DFT results

According to r²SCAN, magnesium aluminum oxide (MgAl2O4) in R3m, #160 (-3.6% uniaxial strain along [11-20], other dimensions held) has a calculated electronic band gap of 5.76 eV.

At the r²SCAN+rVV10 level, BaCu2Si in R3m shows a calculated electronic band gap of 0.00 eV.

At the PBEsol level, Fe2NiPd intermetallic in P4/mmm, #123 shows a polycrystalline shear wave velocity of 3.164 km s⁻¹ and an elastic Debye temperature θD of 459.2 K.

According to MACE-MPA-0 (machine-learned potential), Al1 In5 P5 Sb1 in Pmm2, #25 (+2% uniaxial strain along [100]) has a ΔE vs. the undeformed cell of 2.404 meV per atom and a uniaxial tensile stress (negative in compression) of 1.431 GPa.

According to HSE06+D3(BJ), C22H12N2O2S in P-1, #2 (at 1.5 GPa) has a calculated electronic band gap of 1.33 eV.

According to BEEF-vdW, barium magnesium oxide (BaMgO2) in P4/nmm, #129 (remark: doubtful) has a harmonic average of the effective mass of holes over crystal directions of 1.548 m0.

According to TASK, As1 Bi2 O8 V1 in I-4, #82 has a calculated smallest valence-to-conduction band gap at the same k-point of 3.062 eV.

At the r²SCAN+rVV10 level, hexagonal SrNiO3 in P63/mmc (+3% uniaxial strain along [1-100], other dimensions held) (remark: doubtful) shows a CBM effective mass of 1.44 m0.

At the SevenNet-l3i5 (machine-learned potential) level, La1 O1 Te1 in Cmce, #64 (+1.5% biaxial strain in the (001) plane) shows a ΔE vs. the undeformed cell of 3.718 meV per atom and a mean in-plane stress σ∥ (positive = tensile) of 1.665 GPa.

According to PBEsol, Ag1 Cu1 P1 S4 in I-4, #82 has an E_form of -0.21 eV per atom.

According to SG4, barium indium gallium oxide (Ba2InGaO5) in Cm, #8 (+1% biaxial strain in the (001) plane) has a CBM effective mass of 0.32 m0.

At the PBEsol level, Ti2Ag in I4/mmm (-2.25% uniaxial strain along [001], other dimensions held) shows a density of states within about 0.2 eV of the Fermi energy of 0.637 states/eV per atom and a ⟨vF⟩ of 3.471 10⁵ m/s.

At the PBEsol level, Co4Pd3 in I4/mmm shows a unit cell dimension a of 2.628 Å, a lattice parameter c of 24.93 Å, a crystal density of 10.70 g cm⁻³ and an average nearest-neighbor distance ⟨dNN⟩ of 2.488 Å.

According to PBEsol, cesium cadmium fluoride (Cs2CdF4) in I4/mmm, #139 (on the lattice of Cs2MnF4) has a bulk elastic modulus of 58 GPa.

At the r²SCAN level, AuCuBi2O2Se2 in P-4m2 shows a volume per atom of 18.2 Å³ per atom.

At the LDA level, As1 Ga2 In2 N3 in P3m1, #156 shows a calculated electronic band gap of 0.00 eV.

According to r²SCAN, zirconium molybdenum carbide (Zr3MoC4) in I4/mmm, #139 has an E_form of -0.76 eV per atom.

At the r²SCAN+SOC level, CsCl-type CoSi (+1.6% uniaxial strain along [001]) shows a maximum local spin moment of 0.933 Bohr magnetons and a largest orbital moment magnitude on any atom of 0.016 Bohr magnetons.

At the CHGNet 0.3.0 (machine-learned potential) level, Br1 La1 Ni1 O6 in P312, #149 (remark: not the ground state) shows a volume per atom of 13.0 Å³ per atom.

At the PET-OMat-S (machine-learned potential) level, iron nickel silicide (FeNiSi) in P63/mmc, #194 (remark: without LO-TO splitting) shows a highest phonon wavenumber at q = 0 (without LO–TO splitting) of 387 cm⁻¹.

At the r²SCAN level, Ta5Mn4Ni in P4/mmm (at 4 GPa) shows a density of states within about 0.2 eV of the Fermi energy of 0.561 states/eV per atom.

According to MS-B86bl, IrRhGe4 in P4/mmm has a density of states within about 0.2 eV of the Fermi energy of 0.399 states/eV per atom.

At the PBEsol+DMFT level, Ba2RhPdSn4 intermetallic in Amm2, #38 (at 1.5 GPa) shows a highest long-lived on-site d-electron moment in the paramagnetic (PM) phase of 0.033 Bohr magnetons, a max. d-shell μ_inst of 1.091 Bohr magnetons and a quasiparticle mass enhancement of 1.022.

At the HSE06 level, CoPt5Zn4 intermetallic in P4/mmm, #123 (-0.5% biaxial strain in the (001) plane) shows a total magnetic moment per atom of 0.28 μ_B/atom.

At the MACE-MPA-0 (machine-learned potential) level, ordered Cs0.5Rb1.5MnSb2 in Amm2, #38 shows a frequency of the lowest Γ-point optical mode (negative values denote imaginary frequencies) of 33.92 cm⁻¹.

At the EAM (force field) level, Fe2Co3Cu3 intermetallic in P-4m2, #115 shows a volume per atom of 11.6 Å³ per atom.

According to PBEsol, TaCoNiAl5 intermetallic in Pmm2, #25 has an E_form of -0.34 eV per atom.

According to PBEsol, Ti4RhCu in Cmmm has a density of states within about 0.2 eV of the Fermi energy of 0.551 states/eV per atom.

At the PBEsol level, Ta2Co intermetallic in I4/mcm, #140 (remark: doubtful: the average over energy may be far from the value at the Fermi level itself, and can even change the other way) shows a density of states within about 0.2 eV of the Fermi energy of 0.821 states/eV per atom.

At the LDA level, B2 CuSc in Pm-3m shows an E_form of -0.27 eV per atom.

According to r²SCAN+rVV10, Ir1 O10 Si4 in P4/ncc, #130 has a calculated electronic band gap of 1.26 eV.

According to r²SCAN, Ba1 Li2 O4 Si1 in I-42m, #121 (+2% biaxial strain in the (100) plane) (remark: doubtful) has a harmonic average of the effective mass of holes over crystal directions of 1.299 m0.